Computed values

We ran r2SCAN on a Pt atom occupying a Pd lattice site in Cu₃Ni₄Pd in No. 13 (sublattice concentration 1/4) (remark: doubtful: the average over energy may be far from the value at the Fermi level itself, and can even change the other way) and found that its spin polarization around the Fermi energy is -61.72 %.
We ran r2SCAN on neutral Pt on the Al site in AlCuPt₂ in No. 123 (32 atoms per supercell, pure elements as reference) and found that its energy of formation is 2.75 eV.
When a (110) slab of CrMoTa₄ in No. 123 (film thickness 6.7 Å) is calculated with HSE03, the electronic DOS in a window of about ±0.2 eV centered on the Fermi energy is 0.886 states/eV per atom.
We ran vdW-DF-cx on the (11-20) surface of MgCu2Se2 in R-3m (11.7 Å film) (remark: doubtful: it includes the strain energy of another functional's geometry) and found that its surface energy σ is 0.66 J/m2.
When a (001) slab of Y₂GeAs in No. 63 (film thickness 7.9 Å) is calculated with r2SCAN, the calculated energy gap is 0.00 eV.
When BeSeO in P213 is calculated with HSE06, the mean atomic volume is 11.3 Å3/atom.
When a sheet of Ag2MoBr6 in R-3 (2 layers) is calculated with optB86b-vdW+SOC, the electronic DOS in a window of about ±0.2 eV centered on the Fermi energy is 0.574 states/eV per atom, the maximum spin magnetic moment on a single atom is 1.816 μ_B and the magnitude of the largest atomic orbital magnetic moment is 0.071 μ_B.
We ran r2SCAN on a (110) slab of Heusler AlNi₂Hf (film thickness 6.4 Å) and found that its electronic DOS in a window of about ±0.2 eV centered on the Fermi energy is 0.509 states/eV per atom.
When TiK₂RbCl₆ in No. 148 is calculated with r2SCAN+D3(BJ)-ATM, the magnetic moment is 0.10 μ_B/atom.
We ran PBEsol on a (110) slab of CuNi₄Pt₅ in No. 123 (film thickness 7.6 Å) and found that its electronic DOS in a window of about ±0.2 eV centered on the Fermi energy is 1.535 states/eV per atom, its spin polarization around the Fermi energy is -45.95 % and its maximum spin magnetic moment on a single atom is 0.767 μ_B.
We ran r2SCAN on a (100) slab of NiCo₃ in No. 139 (film thickness 7.0 Å) and found that its magnetic moment is 1.62 μ_B/atom.
We ran HSE06 on VBi₂SbO₈ in No. 82 and found that its bulk elastic modulus is 135 GPa.
When Ni₂Ru₂Mo in No. 107 is calculated with r2SCAN+rVV10, the electronic DOS in a window of about ±0.2 eV centered on the Fermi energy is 1.127 states/eV per atom.
When a neutral Hg vacancy in HgP2 in P-3m1 (27-atom cell) is calculated with TASK, the electronic DOS in a window of about ±0.4 eV centered on the Fermi energy is 0.005 states/eV per atom.
We ran PBEsol on Ga₃AlPt₄Mg₂ in No. 42 and found that its mean atomic volume is 16.6 Å3/atom.
When a (100) slab of BiAuPtBaSb in No. 11 (film thickness 9.8 Å) is calculated with r2SCAN+SOC (remark: doubtful: it includes the strain energy of another functional's geometry), the surface energy σ is 0.56 J/m2.
We ran PBEsol on a neutral C interstitial defect in Al₂W₃NbN₆ in No. 1 (36 atoms/cell) (remark: doubtful: it relaxed to a cell whose proportions differ from the given one's by over 8%) and found that its electronic DOS in a window of about ±0.4 eV centered on the Fermi energy is 0.312 states/eV per atom.
When Zn₂Ag₃La in No. 194 is calculated with optPBE-vdW, the electronic DOS in a window of about ±0.4 eV centered on the Fermi energy is 0.490 states/eV per atom.
When a neutral vacancy on the Se sublattice in Hf₅Se₄ in No. 87 (hafnium-rich, 27 atoms/cell) is calculated with r2SCAN, the energy of formation is 1.75 eV.
We ran optB88-vdW on Hf₄S₃Se₄Te in No. 156 and found that its electronic DOS in a window of about ±0.4 eV centered on the Fermi energy is 0.192 states/eV per atom.
We ran HSE06 on a (010) slab of SnZn₂As₃ in No. 9 (film thickness 6.1 Å) and found that its electronic DOS in a window of about ±0.2 eV centered on the Fermi energy is 0.694 states/eV per atom.
We ran r2SCAN on InTi₃ in No. 221 and found that its lattice parameter a is 4.154 Å, its volumetric mass density is 5.988 g cm⁻³, its average nearest-neighbor distance is 2.937 Å and its separation of the closest pair of atoms is 2.937 Å.
We ran HSE06+D3 on Ti₂Hf₃Se₁₀ in No. 12 and found that its lattice parameter a is 22.84 Å, its unit-cell parameter b is 3.669 Å, its cell parameter along the c axis is 8.872 Å, its volumetric mass density is 6.483 g cm⁻³, its average nearest-neighbor distance is 2.590 Å and its β angle of the conventional unit cell is 101.7 deg.
When Sr₄Te₃Se₅ in No. 1 is calculated with MACE-MPA-0 (machine-learned potential), the Debye temperature derived from elastic moduli is 155.4 K.